DFT results

GGA-PBEsol run on Fe4Pd2AlBi (R3m) finished: DOS near E_F (about ±0.2 eV) = 0.696 states/eV per atom, spin polarization ratio near the Fermi energy = -43.03 %, maximum local spin moment = 2.823 μ_B